{"formula": "V_O with 2 added H near the a-Al₂O₃/a-In₃GaZn₂O₈ interface", "case": "a-Al₂O₃ side of interface 1, d = 5.2 Å", "xc": "HSE06", "remark": "one site in one model", "net spin polarization N↑ − N↓ in charge state +2 [Bohr magnetons]": 0.00}